DFT results

## Mo4TaW3 [#71], (010)-oriented surface, 8.9 Å film
DFT-PBEsol results
density of states within about 0.2 eV of the Fermi energy: 0.724 states/eV per atom

## Pd5Sn [#155]
DFT (r2SCAN) results
density of states within about 0.2 eV of the Fermi energy: 0.575 states/eV per atom

## Nb3Pt2Ti4 [#164]
OFR2 results
density of states within about 0.2 eV of the Fermi energy: 0.608 states/eV per atom

## Ag2BaGaSn [#129]
hybrid DFT (HSE06) results
density of states within about 0.2 eV of the Fermi energy: 0.415 states/eV per atom

## Rh3Ru, (100)-oriented film, about 8 Å thick, with Co for the outermost Ru
DFT-PBEsol results
density of states within about 0.2 eV of the Fermi energy: 1.611 states/eV per atom
spin polarization P close to the Fermi level: -15.90 %
highest spin moment of any atom: 1.884 μB

## CuLi2Sn2 [#141], (001)-oriented surface, 9.6 Å film
DFT-PBEsol results
density of states within about 0.2 eV of the Fermi energy: 0.512 states/eV per atom

## CoFeGaSi [#216], (110)-oriented surface, 5.9 Å film
DFT-PBEsol results
density of states within about 0.2 eV of the Fermi energy: 0.984 states/eV per atom

## LaZnSi [I41md], (110) surface, 6.0 Å film
DFT-PBEsol results
density of states within about 0.2 eV of the Fermi energy: 0.656 states/eV per atom